Calculated properties

crystal; symmetry; functional; electrical resistivity at 300 K [uOhm cm]; expt.
CsP2Rh2; I4/mmm; DFT-PBEsol; 18.9; -
BeSiTi; P-6m2; DFT (r2SCAN); 13.5; -
AsPd5Tl; P4/mmm; DFT-PBEsol; 12.8; -
TcTi2; I4/mmm; DFT (r2SCAN); 48.6; -
CGaNb2 MAX phase; P63/mmc; DFT-PBEsol; 21.0; -
C15 Cu2Mg; -; DFT (r2SCAN); 4.7; resistivity 5.24 μΩ cm (298 K, printed as conductivity)
half-Heusler MgCuBi; F-43m; DFT-PBEsol; 14.6; -
CaNbB4; P6/mmm; DFT (r2SCAN); 25.4; -
Au2Si2Sr; I4/mmm; DFT (r2SCAN); 16.6; -
CaNSr; R3m; DFT (r2SCAN); 9.8; -
LaRhIn5; P4/mmm; DFT (r2SCAN); 13.7; -
Li2PtSn; F-43m; DFT (r2SCAN); 9.1; -